r²SCAN+rVV10 gives the etch step (*O)2Si(OH)2 + HF(g) → (*O)SiF(OH)2 + *OH (HF breaking the Si-O back bond) on hydroxylated α-quartz SiO2(0001) with 9.7 geminal silanols per nm² (surface unit cell of 1.44 nm²) a zero-point energy correction to the activation barrier, relative to the adsorbed state of -0.04 eV, a ΔZPE of the transition state relative to the separated reactants of 0.04 eV, a ZPVE correction to the adsorption energy before reaction of 0.09 eV and a difference in zero-point vibrational energy between the product and the separated reactants of 0.11 eV.